Calculations on the CaRhZn(010) surface in Pnma, #62 (slab thickness = 4.4 Å) with HSE (remark: doubtful: it includes the strain energy of another functional's geometry) yield a specific surface energy of 0.79 J m⁻².
Calculations on the (101) surface of Ba2LaRh in P4/nmm (12.0 Å film) with SOGGA (remark: doubtful: it includes the strain energy of another functional's geometry) yield a specific surface energy of 0.60 J m⁻².
With HSE, we obtain for the HfTaSi(100) surface in P4/nmm, #129 (slab thickness = 11.3 Å) (remark: doubtful: it includes the strain energy of another functional's geometry) a specific surface energy of 2.67 J m⁻².
With r²SCAN, we obtain for the PtNiF2(11-20) surface in R-3m, #166 (slab thickness = 8.4 Å) a specific surface energy of 0.69 J m⁻².
With r2SCAN+rVV10, we obtain for the scheelite-type CaMoO4(001) surface in I41/a, #88 (slab thickness = 5.7 Å) (remark: doubtful: it includes the strain energy of another functional's geometry) a specific surface energy of 0.69 J m⁻².
With r²SCAN, we obtain for the Fe4Pt3Ni(110) surface in P4/mmm, #123 (slab thickness = 9.4 Å) a specific surface energy of 2.26 J m⁻².
With HSE, we obtain for the Rb2HgO2(110) surface in I4/mmm, #139 (slab thickness = 11.6 Å) a specific surface energy of 0.14 J m⁻².
With HISS+SOC, we obtain for the (10-10) surface of TaIrCo in P63/mmc (14.6 Å film) (remark: doubtful: it includes the strain energy of another functional's geometry) a specific surface energy of 2.81 J m⁻².
With HSE, we obtain for the (11-20) surface of BeCd3S2Te2 in R3m (4.2 Å film) a specific surface energy of 0.20 J m⁻².
With DFT-LDA, we obtain for the Pb2CdSn2S5(11-20) surface in R-3m, #166 (slab thickness = 6.1 Å) (remark: doubtful: it includes the strain energy of another functional's geometry) a specific surface energy of 0.57 J m⁻².
Calculations on the Mg2Cd2S3Te(11-20) surface in R3m, #160 (slab thickness = 8.4 Å) with GGA-PBEsol yield a specific surface energy of 0.39 J m⁻².
With r2SCAN+SOC, we obtain for the (110) surface of BaAg3Sb2 in C2/m (13.2 Å film) (remark: doubtful: it includes the strain energy of another functional's geometry) a specific surface energy of 0.59 J m⁻².
With r²SCAN, we obtain for the Zn2AlNO2(100) surface in Cmc21, #36 (slab thickness = 14.2 Å) a specific surface energy of 0.97 J m⁻².
With HSE03, we obtain for the Ti3Ru(110) surface in P4/mmm, #123 (slab thickness = 6.4 Å) (remark: doubtful: it includes the strain energy of another functional's geometry) a specific surface energy of 2.15 J m⁻².
Calculations on the RhZn2Al6(10-10) surface in P-62m, #189 (slab thickness = 6.1 Å) with r2SCAN+D3(BJ)-ATM yield a specific surface energy of 1.14 J m⁻².
With SevenNet-l3i5 (machine-learned potential), we obtain for the Sc4SbTe3(100) surface in I4/mmm, #139 (slab thickness = 14.5 Å) a specific surface energy of 0.28 J m⁻².